Computed values

Crystal, Space group, Case, Theory, Remark, Result
Si₄C₃Ge, "Pmm2, #25", -, r²SCAN, -, density of states within about 0.4 eV of the Fermi level 0.100 states/eV per atom
molybdenum nickel silicide (MoNiSi), "F-43m, #216", "(110) surface plane, slab thickness = 3.9 Å", PBEsol, -, surface energy 1.96 J/m²
niobium titanium silicide (NbTi₃Si₄), "Pmmm, #47", "neutral Ti antisite on the Si site (Ti(Si)) (site 1 of 2), 32-atom cell, μi = μi(pure element)", PBEsol, doubtful: it includes the strain energy of another functional's geometry, formation energy 0.52 eV
intermetallic Ag₃Al₄(11-20) slab, "R3m, #160", slab thickness = 7.3 Å, PBE, doubtful: it includes the strain energy of another functional's geometry, surface energy 0.95 J/m²
MgCu2SnTe4, I-4, "neutral Cu vacancy (site 2 of 2), 32-atom cell, from the pure elements", MACE-MPA-0+D3(BJ) (machine-learned potential), -, formation energy 0.28 eV
intermetallic SrGa₂Al₂, "C2/m, #12", -, PET-OMat-S (machine-learned potential), -, lowest optical phonon at the zone centre (negative if imaginary) 53.94 cm⁻¹
Zn₄SSe₂Te(11-20) slab, "P3m1, #156", slab thickness = 8.0 Å, HSE06@PBE, -, theoretical band gap 2.85 eV
intermetallic Ru₂Al₃, "I4/mmm, #139", -, BLYP, -, formation energy -0.70 eV per atom
ordered Na₀.₂₅Li₀.₇₅Cl, "Pm-3m, #221", -, LDA, -, elastic Debye temperature 432.2 K
TaNbC2, R-3m, "Hf substituting for Nb, 1 in 7", PET-OMat-S (machine-learned potential), -, substitution energy -1.15 eV
Pd2GeSi, Pmn21, "(100) surface, 7.0 Å film", PBEsol, -, work function 4.60 eV
TaNb₂AlCN₃, "Pmm2, #25", -, PBE, -, volume 10.5 Å³ per atom